{"compound": "orthorhombic Sn4Tl2Cs3", "space_group": "Immm", "method": "DFT-r2SCAN", "net spin moment [Bohr magnetons per atom]": 0.00}
{"compound": "orthorhombic TiCrPt2O6", "space_group": "Cmmm", "method": "r2SCAN+U", "remark": "the magnetic order is undecided", "net spin moment [Bohr magnetons per atom]": 0.23}
{"compound": "HfSbSiSe6", "space_group": "C2/m", "method": "r2SCAN+rVV10", "net spin moment [Bohr magnetons per atom]": 0.00}
{"compound": "TaFe3Co8Ga4", "space_group": "P4/mmm", "method": "DFT-r2SCAN", "remark": "the magnetic order is undecided", "net spin moment [Bohr magnetons per atom]": 1.11}
{"compound": "trigonal Ir2Rh3O7", "space_group": "P3", "method": "DFT-r2SCAN", "remark": "the magnetic order is undecided", "net spin moment [Bohr magnetons per atom]": 0.12}
{"compound": "monoclinic Mo2Cu3O10", "space_group": "P2_1/c", "method": "r2SCAN+U", "remark": "the magnetic order is undecided", "net spin moment [Bohr magnetons per atom]": 0.07}
{"compound": "Ac2CoN2", "space_group": "I4/mmm", "method": "DFT-PBEsol", "net spin moment [Bohr magnetons per atom]": 0.26}
{"compound": "NbV2Mn6", "space_group": "I4/mmm", "method": "DFT-r2SCAN", "net spin moment [Bohr magnetons per atom]": 0.00}
{"compound": "tetragonal Al5Mn8Li3", "space_group": "I4/mmm", "method": "DFT-r2SCAN", "remark": "the magnetic order is undecided", "net spin moment [Bohr magnetons per atom]": 0.00}
{"compound": "hexagonal Bi3Ag5Sr", "space_group": "P6mm", "method": "DFT-r2SCAN", "net spin moment [Bohr magnetons per atom]": 0.00}
{"compound": "triclinic Ga2O5Se", "space_group": "P-1", "method": "r2SCAN+rVV10", "net spin moment [Bohr magnetons per atom]": 0.00}
{"compound": "monoclinic Sb2F5", "space_group": "P2", "method": "r2SCAN+rVV10", "net spin moment [Bohr magnetons per atom]": 0.00}
{"compound": "trigonal GeW2S6", "space_group": "P-3m1", "method": "r2SCAN+rVV10", "net spin moment [Bohr magnetons per atom]": 0.00}
{"compound": "BiCo2GaO5", "space_group": "Pca21", "method": "r2SCAN+U+rVV10", "net spin moment [Bohr magnetons per atom]": 0.00}
{"compound": "Pd4Hg3Te2", "space_group": "P-4m2", "method": "r2SCAN+rVV10", "net spin moment [Bohr magnetons per atom]": 0.00}
{"compound": "tetragonal GeSiO4", "space_group": "P-42_1m", "method": "DFT-r2SCAN", "net spin moment [Bohr magnetons per atom]": 0.00}
{"compound": "monoclinic HfNiBi2O6", "space_group": "Pc", "method": "r2SCAN+U+rVV10", "net spin moment [Bohr magnetons per atom]": 0.00}
{"compound": "orthorhombic NiBi2SrSe5", "space_group": "Cmcm", "method": "DFT-r2SCAN", "net spin moment [Bohr magnetons per atom]": 0.00}
{"compound": "tetragonal Ti2O3 (titanium(III) oxide)", "space_group": "I4_1/amd", "method": "r2SCAN+U", "net spin moment [Bohr magnetons per atom]": 0.00}
{"compound": "cubic Zn3Co3Ge4", "space_group": "Im-3m", "method": "DFT-r2SCAN", "remark": "the magnetic order is undecided", "net spin moment [Bohr magnetons per atom]": 0.01}
{"compound": "tetragonal Co4Mo3MgGe4", "space_group": "I-42m", "method": "r2SCAN+rVV10", "net spin moment [Bohr magnetons per atom]": 0.00}
{"compound": "hexagonal PbMn4As2", "space_group": "P6_3/mmc", "method": "SCAN", "net spin moment [Bohr magnetons per atom]": 0.00}
{"compound": "Ge2C", "space_group": "C222", "method": "DFT-r2SCAN", "net spin moment [Bohr magnetons per atom]": 0.00}
{"compound": "tetragonal triiron boride", "space_group": "I-4", "method": "DFT-r2SCAN", "net spin moment [Bohr magnetons per atom]": 1.82}